Computed values

Q: What does GW (G0W0@PBE) give for anatase-type O2Sn (space group I41/amd)?
A: The calculated electronic band gap is 3.16 eV.
When O2Sn (rutile, P42/mnm) is measured, the band gap is 3.7 eV.

Q: What does PET-OMat-S (machine-learned potential) give for Ni3Pd (space group P63/mmc) (remark: without LO-TO splitting)?
A: The top zone-centre optical mode is 263 cm^-1.

Q: What does DFT (PBEsol) give for orthorhombic Mo2NbTi (space group Cmmm) (cell parameters taken from NbWMo2)?
A: The EPC constant λ is 0.683 and the conduction-electron mean free path at 300 K is 4.852 nm.

Q: What does DFT (PBE) give for trigonal AlBNP (space group P3m1) (under uniaxial strain of +1% in the [11-20] direction)?
A: The calculated smallest direct gap is 1.234 eV.